Task: estimate the N12 result for a neutral Ir-on-Ta antisite in Ir5 Ta1 (space group Cmmm, #65) (36-atom supercell, Ta-rich conditions) (remark: doubtful: it includes the strain energy of another functional's geometry).
Answer: formation energy 3.5 eV